Computed values

| Compound | System | Method | Remark | ΔE_B(O 1s, initial state) with respect to the pristine-film O average [eV] | Defect-induced initial-state shift in the O 1s binding energy of the same atom [eV] |
|---|---|---|---|---|---|
| amorphous InGaZnO4 with a low mass density of 4.75 g cm⁻³ | O atom (bonded to 1 In, 1 Ga and 1 Zn; 3.46 Å from the defect) at an O vacancy holding two H (charge +2; as one H on metal and a hydroxyl; the missing O was bonded to 1 Ga and 2 Zn; nearest metals Ga at 1.8 Å, Zn at 2.5 Å, Zn at 2.8 Å, In at 3.1 Å and Ga at 3.7 Å) | r2SCAN | not checked against measurements; a learned potential made the glass; without the cell's charged background, about 0.2 eV higher per unit of positive charge; with the core hole its sign may differ | -0.31 | 0.17 |